Computed values

crystal & symmetry & system & functional & remark & result \\
\hline
Nb(110) (clean surface) & - & ordered monolayer of the thiol C8H18S (R-SH → RS* + ½ H2, R = octyl) & rev-vdW-DF2 & not checked against measurements; a small difference, which magnifies errors & differential reaction energy per molecule from 3.72 to 4.34 molecules/nm² (negative = favorable) -3.4 eV; differential reaction energy per molecule from 4.34 to 5.21 molecules/nm² (negative = favorable) -2.1 eV \\
reaction Co(iPr-amd)2(g) + 12 H2O2(g) → Co(s) + 12 CO2(g) + 4 HCN(g) + 27 H2(g) & - & iPr-amd: N,N'-diisopropylacetamidinate & ωB97M-V with measured sublimation enthalpies & this method missed its lab check & heat of reaction at 298 K (ΔH) -23.72 eV \\
Al8Mo3 & C2/m & nitrogen-vacancy pair (N_i–V_Mo), Mo vacancy at Wyckoff 2a, monoclinic cell with β = 101° & r2SCAN & - & relaxation volume in a 220-site supercell -0.8 Å³; d_min(defect–Al) 1.91 Å; N defect to vacant-site-center distance 1.57 Å \\
a-In–Ga–Zn–O with cation ratio In:Ga:Zn = 2:1:1 & - & O atom (bonded to 4 In; 2.25 Å from the defect) at interstitial H (charge -1; as H on metal; nearest metals In at 1.8 Å, In at 2.1 Å, In at 2.8 Å, Ga at 3.1 Å and In at 3.2 Å) & r2SCAN & not checked against measurements; a learned potential made the glass; usually not the lowest form at this charge; without the cell's charged background, about 0.2 eV higher per unit of positive charge; with the core hole its sign may differ & ΔE_B(O 1s, initial state) with respect to the pristine-film O average 0.11 eV; initial-state O 1s core-level shift (CLS) from the same atom's binding energy in the pristine structure -0.15 eV \\
Si2N2O film on the Si(001) substrate & - & Si atom (bonded to 3 N at 1.64 to 1.85 Å and 1 O at 1.66 Å; 0.0 Å from the defect's centre; 3.6 Å into the amorphous Si2N2O from the interface) at a Si dangling bond (backed by two N and one O) (charge +1; 3.6 Å into the amorphous Si2N2O from the interface) in a stack & r2SCAN ΔSCF on HSE06 geometries & atoms' shifts narrowly missed their lab check; one small model of the interface; the frozen core made Si's shifts 12% too large in test molecules & Si 2p core-level shift (CLS) referenced to the same atom in the defect-free cell 1.53 eV \\
alpha-Al2O3 & - & gallium-copper pair (Ga_Al–Cu_i), charge +2, spin 1/2, about C1 symmetry, nucleus: Al with 6 O at 1.81 to 2.00 Å and 1 Cu at 2.24 Å, 2.24 Å from the atom with the most spin & DD-PBE0 on HSE06 geometries & the isotropic part lacks core polarization & a_iso(²⁷Al) -6.04 MHz; ²⁷Al dipolar hyperfine coupling b (A_∥ = a_iso + 2b) 0.97 MHz \\
α-cristobalite SiO2(101) at a single-silanol coverage of 4.9 groups/nm² & - & etch step (*O)SiF(CH3)2 + H2O(g) → *OH + SiF(CH3)2(OH)(g) (H2O breaking the last Si-O back bond), 1.63 nm² surface cell & HSE06-D3(BJ)//r2SCAN+rVV10 & - & calculated energy gap E_g of the thin slab with its surface states prior to the reaction 7.30 eV; vacuum-referenced highest occupied eigenvalue of the slab prior to the step -8.40 eV; lowest unoccupied level of the slab relative to the vacuum level before reaction -1.10 eV; calculated E_gap (thin slab, incl. surface states, TS) 6.66 eV; calculated thin-slab E_gap incl. surface states after reaction and desorption of any volatile product 7.76 eV; highest occupied orbital energy ε_HOMO of the slab relative to E_vac (post-step, any volatile product removed) -9.22 eV \\
Cu & Fm-3m & ordered alloy with Pt on 1 of 16 Cu sites, neutral Cu15Pt cell of symmetry Im-3m & r2SCAN & - & mean lattice parameter ⟨a⟩ (host-cell basis) 3.603 Å \\
the aqueous cleavage of the B-O bond of B(OH)2-OSi(OH)3 (a cluster model of borosilicate glass) by HF & - & 6 further explicit waters, etchant at 1 mol/L, associative path & r2SCAN-D4/SMD//B3LYP-D4 & this method missed its lab check; the change with temperature is unreliable & common logarithm of the transition-state theory (TST) rate per bond per second in 1 molar etchant at 80 °C 6.3 \\
w-AlN & - & magnesium-titanium pair (Mg_Al–Ti_Al), charge +1, spin 1/2, about Cs symmetry, nucleus: Al with 4 N at 1.87 to 1.91 Å, 1.91 Å from the atom with the most spin, mean of 2 alike & r2SCAN on HSE06 geometries & the isotropic part lacks core polarization & a_iso(²⁷Al) -22.5 MHz; ²⁷Al dipolar hyperfine coupling b (A_∥ = a_iso + 2b) 0.64 MHz \\
a-In–Ga–Zn–O with cation ratio In:Ga:Zn = 1:1:2 & - & In atom (bonded to 5 O; 2.39 Å from the defect) at interstitial H (charge -1; as a hydroxyl; nearest metals Zn at 2.2 Å, In at 2.4 Å, Zn at 2.4 Å, Zn at 2.7 Å and Zn at 3.0 Å) & HSE06 on r2SCAN geometries & such values missed their lab check, which had only other elements; a learned potential made the glass; it may ionize in a larger cell; metals trap two of the electrons, and in HSE06 such forms are almost never as stable as charge +1 & ¹¹⁵In NMR quadrupolar coupling parameter C_Q 88 MHz \\
4H-SiC & P63mc & platinum dopant on a silicon site, 4H polytype, charge +1, spin 1/2, on the hexagonal site of Si, about Cs symmetry, nucleus: Si with 4 C at 1.87 to 1.88 Å, 3.14 Å from the atom with the most spin, mean of 2 alike & r2SCAN on HSE06 geometries & the isotropic part lacks core polarization & isotropic hyperfine constant a(²⁹Si) -16.8 MHz; ²⁹Si dipolar hyperfine coupling T (A∥ = a_iso + 2T) -1.59 MHz \\
wurtzite ZnO & P63mc & S on O's site next to a vacancy of O, charge +1, spin 1/2, about Cs symmetry, nucleus: O with 4 Zn at 1.93 to 2.00 Å, 3.71 Å from the atom with the most spin, mean of 2 alike & HSE06 & this charge is never the stable one & oxygen-17 hyperfine interaction tensor eigenvalue closest to zero -9.39 MHz; principal component of A(¹⁷O) with the second-largest magnitude -9.42 MHz; largest-magnitude principal value of the ¹⁷O hyperfine tensor -19.7 MHz; core-polarisation term of the isotropic ¹⁷O HFCC 2.64 MHz \\
fluorinated rutile TiO2(110), with 5.2 terminal F and 5.2 bridging F per nm² & - & band of the symmetric Ti-F stretch of F bonded to two Ti (mixed with the motion of the slab's own bonds; 6 modes per cell), 1.1 nm² cell & rev-vdW-DF2 & not checked against measurements; one of several forms of this termination; less sure, as it couples to atoms that were held & I_IR per cell (E ⊥ surface) 61 km/mol \\
surface of amorphous InGaZnO4, initially bare, where 0.9 O per nm² are each replaced by 2 Cl & - & recoil ejection of ZnCl from the surface, kick away from the surface along its normal, on ZnCl as a whole incl. bridging ligands, 2 Zn-O, 1 Zn-Cl and 1 Cl-Zn anchoring bonds, Zn 1.37 Å below the topmost atom, 1.16 nm² cell, 0 K & r2SCAN & a learned potential made the glass; on a coarse k-mesh that may miss the band edges & calculated bandgap (E_g) of the slab model before recoil momentum is imparted 1.91 eV \\
indium gallium oxide (amorphous, 1 In per 5 Ga) & - & O atom (bonded to 3 Ga; 3.84 Å from the defect) at an O vacancy (charge 0; the missing O was bonded to 1 In and 2 Ga; nearest metals Ga at 1.5 Å, In at 1.8 Å, Ga at 2.3 Å, Ga at 3.2 Å and Ga at 3.4 Å) & r2SCAN & such values missed their lab check; a learned potential made the glass & ¹⁷O quadrupolar coupling constant C_Q 6.63 MHz; quadrupolar asymmetry parameter η_Q 0.35 \\
w-Al0.86B0.14N(0001) parallel-plate capacitor (MoSi2(110) plates, shorted, V = 0) & - & 8 cation planes thick, ordered alloy with zigzag chains of the rarer cation, tetragonal MoSi2 strained to fit the film, abrupt single-domain model & PBEsol with a finer k-mesh on r2SCAN+rVV10 geometries & the same calculation in r2SCAN+rVV10 missed its lab check; an electrode reconstructed; includes any change in the interface's bonding & electron barrier change ΔΦ_n upon polarization switching (away from the electrode minus toward it) 0.34 eV \\
Pb-doped InGaZnO4 (R3m, 25% of In sites substituted, 3.1×10²¹ cm⁻³) & - & non-SOC calculation, crystal with distinct Ga and Zn layers, ordered array of charge-neutral dopants, undoped lattice constants from r2SCAN & LAK on r2SCAN geometries & not checked against measurements; its carriers are neither clearly free nor bound & calculated mean height above the valence band edge of the majority-spin impurity band in the forbidden gap 1.66 eV; calculated offset from the valence band maximum to the bottom of the majority-spin in-gap dopant band 0.77 eV; calculated height of the majority-spin in-gap dopant band top above the VB edge 1.94 eV; electron occupancy of the in-gap impurity band in the majority-spin channel 82 %; proportion of the impurity-induced majority-spin gap states residing on lead 36 %; contribution of the atoms neighboring Pb to the majority-spin in-gap impurity band 53 % \\
Ni & Fm-3m & unsupported nanowire of diameter 0.61 nm with its axis along [110], made, longitudinal transport at 300 K, 7 atoms per period & PBEsol & not checked against measurements & ballistic Landauer conductance 8.44 G₀; ballistic conductance per unit area 2.20 ×10¹⁵ S/m²; ballistic conductance per unit area normalised by its bulk value 1.16; fraction of bulk conductivity at the same constant scattering time 1.07; G↑/(G↑ + G↓) in the ballistic limit (↑ = majority spin) 30 % \\
Ti(CH3)2Cp2 adsorbed on Si/Ti-terminated Ti5Si3(0001) & - & - & rev-vdW-DF2 & this method missed its lab check; the program warned about an electronic state & adsorbate binding energy (negative = attractive) -1.81 eV; formation energy relative to Ti(s), CH4(g) and H2(g) 9.64 eV \\
Bi_4 supported on β-Si3N4 (10-10) with 4.5 NH2 per nm² and 4.5 NH per nm² & - & adsorption only, no surface reaction & PBEsol & the same calculation in r2SCAN+rVV10 missed its lab check & E(heaped or upright) − E(flat-lying) -1.24 eV \\
clean GaP(110) surface & - & etch step *PH2 + *PH → *P + PH3(g) (PH3 forming from PH2 and a neighbouring PH; once the site has reacted with 3 HBr), 1.25 nm² surface cell & transition-state theory on HSE06-D3(BJ)//r2SCAN+rVV10 & not checked against measurements; the initial surface may have a lower form; the products lie above the transition state & log10(k/s⁻¹) for barrier crossing at 25 °C -20.9; log10(k/s⁻¹) for barrier crossing at 250 °C -5.9; log10(k/s⁻¹) for barrier crossing at 600 °C 2.1 \\
NbC & Fm-3m & magnesium interstitial & r2SCAN & not checked against measurements & solution energy of Mg relative to bulk Mg 8.39 eV \\
c-BN:C (F-43m) with C_B on 1.56% of B sites, 1.3×10²¹ cm⁻³ & - & ordered neutral dopants, r2SCAN lattice parameters of the pristine host, site symmetry 3m & r2SCAN & not checked against measurements & mean C nearest-neighbour bond length 1.605 Å; shortest C nearest-neighbor distance 1.459 Å; maximum C–ligand bond length 2.043 Å; shift of C away from its nominal lattice site 0.30 Å; M_tot per dopant 1 μB; average first-shell distance around the replaced atom in the undoped lattice 1.563 Å \\